formula & system & theory & remark & ω$_{min}$ of the three O vibrational modes in the frozen-host approximation [cm-1] & second-highest of the three vibrational frequencies of O in the frozen host [cm-1] & oxygen vibrational wavenumber in the fixed host (highest of three modes) [cm-1] \\
\hline
single O atom inserted into amorphous Ti$_{35}$Al$_{15}$N$_{50}$ & in one cell, at the most stable site, with nearby atoms Al 1.80, Al 1.89, Al 1.92, Ti 2.23 Å away & DFT (r2SCAN) & a learned potential made the glass & 413 & 507 & 627 \\